Simulation summary

double perovskite MgLa₂GeO₆, lead dopant on a magnesium site, sublattice concentration 1/4; HSE; lattice parameter a 5.646 Å; lattice parameter c 13.43 Å; average bond length at the dopant site (6 nearest neighbors) 2.345 Å; change in average atomic volume 5.886 %